Calculated properties

clean strained Si(001)-(2×1), ε∥ = −3.0%, reaction Al (adatom) + Si (top layer) → Al (top layer) + Si (adatom) (an adatom's exchange into the top layer), 2.22 nm² slab cell by HSE06-D3(BJ)//r2SCAN+rVV10 (remark: not checked against measurements) -> net energy change on reaction, ΔE 0.39 eV
the aqueous cleavage of the B-N bond of B(OH)2-NHSiH3 (a cluster model of SiBN) by HF with H3O⁺, 3 further explicit waters, etchant at 1 mol/L, its parts already together, associative path by ωB97M-V/C-PCM//B3LYP-D4 (remark: this method missed its lab check) -> ΔG‡ at 25 °C (maximum rise in G from the reactants or any prior minimum) 34.7 kJ mol⁻¹, log10 k (Eyring, per bond, k in s⁻¹, 25 °C, 1 M preassociated etchant) 6.7
amorphous In-Ga-Zn-O (In:Ga:Zn = 1:1:4), O atom (bonded to 2 In and 2 Zn; 2.39 Å from the defect) at an O vacancy holding one H (charge -1; as H on metal; the missing O was bonded to 1 In and 3 Zn; nearest metals Ga at 1.5 Å, In at 1.8 Å, Zn at 2.5 Å, Zn at 2.6 Å and Zn at 3.3 Å) by LAK on r2SCAN geometries (remark: such values missed their lab check; a learned potential made the glass; metals trap two of the electrons, and in HSE06 such forms are almost never as stable as charge +1) -> oxygen-17 quadrupolar coupling C_Q -3.50 MHz
Si(100)-(2×1) passivated with one F per dimer atom (two per dimer), etch step (*Ge)SiF3 → *GeF + SiF2(g) (SiF2 leaving; once the site has reacted with 2 F2; Ge in place of two of the site's Si neighbours), lateral cell area of 1.18 nm² by r2SCAN+rVV10 (remark: other bonds change too) -> ΔE_ZPE for the reaction to the separated products -0.10 eV
dangling bond of N3≡Si• type near the Si3N4 interface with both polar faces of GaN, 5.1 Å into the amorphous Si3N4 from interface 2, the N face, (000-1), of GaN against Si3N4, total charge 0, reaction: Si-H + H′2 → Si-H′ + HH′ by RPBE + transition-state theory with a kT/h prefactor (remark: one path at one site in one model; a route with other bond changes is lower; not checked against measurements) -> log₁₀ of the forward reaction rate (s⁻¹) including zero-point energy at 125 °C -16.0, log₁₀ of the forward reaction rate (s⁻¹) including zero-point energy at 400 °C -4.0, log10 of the ZPE-corrected reverse rate constant in s⁻¹ at 125 °C -16.0, log10 of the ZPE-corrected reverse rate constant in s⁻¹ at 400 °C -4.0
isolated neutral Mn–Hg diatomic system, head-on impact, CM-frame energies, lowest electronic state obtained by scalar-relativistic r2SCAN (remark: not checked against measurements) -> closest-approach distance at 1000 eV 0.653 angstrom, closest-approach distance at 3000 eV 0.4725 angstrom
amorphous Ga2O3 containing an O_i defect, site that forms a peroxide in charge state 0, with O–Ga bond lengths of 1.92 and 2.08 Å for one O and 1.89 and 2.10 Å for the other, EF at the CBM, referenced to ½O2 by r2SCAN meta-GGA (remark: a learned potential made the glass; not checked against measurements, and a related check on crystals missed; one site in one model) -> E^f (q = 0) 1.18 eV
one Li atom on a substrate-free InSe single layer with an isolated Se vacancy in the uppermost Se plane, as adsorbed, incident from above, supercell with 63 atoms in the sheet by HSE06+rVV10 on r2SCAN+rVV10 geometries -> energy of the highest occupied state referenced to the atom-side vacuum level -4.66 eV, LUMO energy relative to the vacuum level on the atom's side -3.97 eV
rutile cell of 16 TiO2 formula units with 2 Ti replaced with Al and 1 O atom removed, most energetically favorable configuration examined, (100) film epitaxially constrained to the RuO2 lattice, symmetry P1, ideal rutile parent-cell axes by r2SCAN+rVV10 (remark: not checked against measurements; the rutile cell can't hold a distortion that may lower it; the cell is polar, so this may be a frozen ferroelectric's response; undoped rutile TiO2 comes out much too soft; includes local shifts around the defects) -> P_ionic from formal oxidation states 21.2 μC cm⁻²
hydroxylated m-ZrO2(-111) with 4.5 × 10¹⁴ bridging OH/cm², reaction O-H* + HfCl4 → O-HfCl3* + HCl at a full inhibitor layer of ethanol (bound by EtOH + OH* → C2H5O* + H2O; 4.5 per nm²), less one molecule per cell,, lateral cell area: 1.33 nm² by rev-vdW-DF2//r2SCAN+rVV10 (remark: not checked against measurements) -> ΔE, separated reactants → separated products -1.46 eV
adsorbate-free W (110) facet, O atom (bonded to C, and to W of the surface) of intact adsorbed tricarbonyl(2,3-dimethylbutadiene)ruthenium, areal coverage of 0.88 per square nanometer by r2SCAN on r2SCAN+rVV10 geometries (remark: at best metastable, as a reacted form is lower) -> initial-state Bader charge of O (no core hole) -1.16 e, atoms-in-molecules (AIM) charge on O with the core vacancy present and its charge counted -0.77 e, Bader electrons gained by the adsorbate upon core-hole creation (overestimates the charge transfer) 0.84
monoclinic HfO2 (P21/c), interstitial H next to interstitial H, net spin 1 μB at charge -1 and 0 μB at charge -2, in a metastable form at charge -1 by HSE06 hybrid DFT (remark: one charge is never the lowest (negative U); it has rearranged away from the named sites; the pair isn't bound at some charges; the carrier changes its orbital on the way; the host also self-traps holes; from an extrapolated curve; such barriers missed their lab check, and real ones can be far lower) -> Eb,p (classical, CC diagram, q = -2 before capture) 0.28 eV
the reaction AlFI2* → AlI2* + F* on Al-terminated γ-TiAl(110) by RPBE//rev-vdW-DF2 -> activation barrier relative to the adsorbed reactant 0.47 eV, Ea,app (from the gas-phase reactant) -1.05 eV
cobalt-doped ZrO2, monoclinic P21/c polymorph, 3.12% cation-site substitution, 1.56% of O sites vacant as compensation, stress-free, Zr31CoO63 SQS supercell, one configuration by HSE06 hybrid DFT -> εr^S (static, mean) 19.0, minimum principal value of the static relative permittivity tensor at fixed strain 16.2, middle eigenvalue of the static dielectric tensor at fixed strain 19.8, highest principal static k value at fixed strain 21.1
amorphous In-Ga-Zn-O (In:Ga:Zn = 1:3:2), In atom (neighbours O at 2.04, 2.17, 2.25 and 2.40 Å; nearest metal Zn at 3.09 Å; 1.6 Å from the defect) with the most spin in its sphere at an O vacancy (charge +1; the missing O was bonded to 2 In and 1 Ga; nearest metals In at 1.6 Å, In at 2.3 Å, Ga at 2.8 Å, Zn at 3.3 Å and Ga at 3.4 Å) by r2SCAN meta-GGA (remark: not checked against measurements; a learned potential made the glass; this method's Ga and In couplings were 30 to 70% too small in two measured radicals; the isotropic part lacks core polarization; this form is never the stable one in HSE06) -> A_iso(¹¹⁵In) 4344 MHz, weakest principal hyperfine coupling to the indium-115 nucleus 4249 MHz, second-strongest principal hyperfine coupling to the indium-115 nucleus 4252 MHz, largest-magnitude eigenvalue of the In-115 hyperfine matrix 4531 MHz
isolated neutral Kr–Ir diatomic system, head-on impact, CM-frame energies, lowest electronic state obtained by scalar-relativistic MP2 (remark: not checked against measurements) -> closest-approach distance at 300 eV 0.941 angstrom, closest-approach distance at 1000 eV 0.696 angstrom, closest-approach distance at 3000 eV 0.512 angstrom
bare (0001) face of ruthenium, reaction HfCl4 → HfCl3* + Cl* at a full inhibitor layer of C6H6 (bound by C6H6 → C6H6*; 2.5 per nm²), lateral cell area: 1.57 nm² by optB88-vdW//r2SCAN+rVV10 (remark: not checked against measurements; the inhibitors move aside, over an unknown barrier) -> apparent barrier (transition state vs. separated reactants) 0.43 eV, barrier height measured from the adsorbed state 1.03 eV, ΔE‡ shift of the TS level by the inhibitor (inhibited − uninhibited, best site on each) 2.68 eV, adsorbed-product state energy with respect to the isolated reactants 0.04 eV
pseudomorphic Cu on clean Ti-terminated TiN(111) by DFT (PBEsol) (remark: the same calculation in r2SCAN+rVV10 missed its lab check on wetting; the slab's magnetism may be an artefact) -> wetting energy per atom for monolayer 1 (relative to unstrained bulk metal, negative if wetting is favorable) -0.15 eV, layer 2 addition energy per atom, relative to the equilibrium bulk metal 0.36 eV, layer 3 addition energy per atom, relative to the equilibrium bulk metal 0.39 eV, Δγ for the first monolayer, bulk-metal reference -0.31 J m⁻², cohesive energy per atom of the first monolayer on the substrate, including film–substrate bonding, vs. free atoms (positive = bound) 4.22 eV
Ta (Im-3m), free-standing 0.46 nm diameter [100] nanowire, 3 atoms per repeat, 300 K, current along the wire by r2SCAN meta-GGA (remark: not checked against measurements; magnetic here, unlike the bulk, perhaps spuriously; functionals differ widely on its moments; another spin state competes) -> ballistic conductance Gb with EF shifted by -0.2 eV 2.56 G₀, ballistic conductance Gb with EF shifted by -0.1 eV 2.35 G₀, ballistic conductance Gb with EF shifted by +0.1 eV 1.67 G₀, ballistic conductance Gb with EF shifted by +0.2 eV 1.51 G₀
GaSb (gallium antimonide), Al atom occupying a Ga lattice site by r2SCAN+rVV10 with HSE06 band edges -> stable dopant charge state q (the only one) 0.00 e
SiH3(NEt2) adsorbed on hydroxylated anatase TiO2(001), with 4.7 terminal OH per nm², coverage 0.78 per nm², reacted: SiC4H14N (with H from the surface, unbound) by RPBE-D3//r2SCAN+rVV10 (remark: not checked against measurements; the real surface's reconstruction is left out; other products may be lower) -> reactive chemisorption energy, gas-phase reference (negative = exothermic) -1.10 eV
cyclic surface species [CH2CH2CHCHCH] on the Al termination of Al3Ti(110) by optB88-vdW//rev-vdW-DF2 (remark: the same calculation in rev-vdW-DF2 missed its lab check) -> E_form using CH4 gas and H2 gas as references 4.59 eV
reaction 2 Ru(CO)5(g) + 3 SiH4(g) → Ru2Si3(s) + 10 CO(g) + 6 H2(g) by CCSD(T) with measured sublimation enthalpies and rev-vdW-DF2's formation energy of the solid -> ΔH_298K for the reaction -0.21 eV
bare (111) face of copper, methoxo(methyl)bis(methylcyclopentadienyl)hafnium adsorbed on a full inhibitor layer of aniline (bound by aniline → C6H6N* + ½ H2; 5.4 per nm²), less one molecule per cell,, lateral cell area: 1.48 nm² by transition-state theory on optB88-vdW//r2SCAN+rVV10 (remark: not checked against measurements; with estimated vibrations) -> log10 of the molecular desorption rate constant in s⁻¹ at 150 °C 10.1, log10 of the molecular desorption rate constant in s⁻¹ at 250 °C 11.7, log10 of the molecular desorption rate constant in s⁻¹ at 350 °C 12.9
the aqueous equilibrium [WO(O2)2(H2O)2] ⇌ [WO(O2)2(OH)(H2O)]⁻ + H⁺, ligand, in any protonation state: peroxide by ωB97M-V/C-PCM//B3LYP-D4 with no outer waters and a literature proton hydration energy (remark: the same calculation in ωB97M-V/SMD missed its lab check) -> acid ionization constant (pK_a) at 25 °C -7.1
bare (111) face of platinum, Mo(CO)6 adsorbed, lateral cell area: 1.07 nm² by r2SCAN+rVV10 (remark: a lower, reacted state exists; its electronic state is in doubt) -> change in the cell's dipole moment on adsorption (positive if its positive end points outward) 0.08 e Å, change in work function upon adsorption -0.14 eV, ΔE_ZPE of adsorption 0.00 eV, entropy change on adsorption (harmonic approximation, 250 °C, 1 bar) -206 J/(mol K)
the gas-phase reaction CoCp(CO)2 + C6H5OH → Co(OC6H5)(CO)2 + CpH, second reactant: a molecular model of a phenolic hydroxyl; surface modeled: an oxidised carbon mask, or a resist by r2SCAN-D4//ωB97X-D3(BJ) (remark: not checked against measurements; the saddle lies below the separated products; part of the path wasn't followed, so the barrier may be higher) -> singlet TS enthalpy relative to isolated reactants (T = 298 K) 128.5 kJ mol⁻¹
regular Si-Si bond with added 2 F near the interface of SiO2 on Si(001) (model 3), at a depth of 1.6 Å in the Si from interface 1 by HISS (remark: one site in one model; not checked against measurements) -> total energy gain from adding 2 free F atoms, charge state 0 throughout 9.43 eV, binding energy (positive if bound) relative to 2 free F atoms (Fermi level at the VBM of Si) 9.43 eV, binding energy (positive if bound) relative to 2 free F atoms (Fermi level at mid-gap of Si) 9.43 eV, binding energy (positive if bound) relative to 2 free F atoms (Fermi level at the CBM of Si) 9.43 eV
trigonal yttrium oxyfluoride, interstitial B atom by r2SCAN with HSE06 band edges (remark: a lower state may be missing; a charge may not be stable; the host's gap may be too narrow) -> ε(-/0) − Ev 5.02 eV, Ec − ε(-/0) 1.62 eV, ε(2-/-) − Ev 5.18 eV, Ec − ε(2-/-) 1.45 eV
a-InGaZnO4 (low density, 4.75 g/cc), Ga atom (with a share of the trapped electrons; neighbours O at 1.85, 1.87 and 1.92 Å; nearest metal In at 2.78 Å; 1.47 Å from the defect) at an O vacancy (charge 0; the missing O was bonded to 1 In, 1 Ga and 1 Zn; nearest metals Ga at 1.5 Å, In at 1.9 Å, Zn at 2.2 Å, Ga at 3.3 Å and Ga at 3.4 Å) by LAK on r2SCAN geometries (remark: such values missed their lab check; a learned potential made the glass) -> ⁷¹Ga quadrupole coupling constant (C_Q) -12.7 MHz, quadrupolar asymmetry 0.78
Si(001)-2×1 surface with a single subsurface C atom beneath the reactive site, otherwise clean, reaction BH2* → BH* + H* (decomposition of an adsorbed fragment; the group's H moves to a surface Si atom that is three or more bonds from its site, and its B atom bonds to a surface Si atom that is two bonds from its site) at the two atoms of one dimer (Si-BH2 and Si-H), 2.36 nm² slab cell by transition-state theory on rev-vdW-DF2//r2SCAN+rVV10 (remark: r2SCAN+rVV10 missed its lab check on barriers; the surface rearranged as it relaxed) -> base-10 logarithm of the barrier-crossing rate constant in s⁻¹ at 400 °C 6.6, base-10 logarithm of the barrier-crossing rate constant in s⁻¹ at 600 °C 8.0, base-10 logarithm of the barrier-crossing rate constant in s⁻¹ at 800 °C 8.9, base-10 logarithm of the barrier-crossing rate constant in s⁻¹ at 1000 °C 9.5
RhAl (rhodium aluminide) (Pm-3m, cubic), oxygen atoms inserted at random interstitial positions, concentration of 11.8 per 100 host sites, no thermal vibrations, isotropic average by PBEsol + Kubo-Greenwood (remark: not checked against measurements; not fully relaxed) -> residual resistivity ρ0 233 μΩ-cm, specific residual resistivity of the defects ρ0/c 20 μΩ cm per % of sites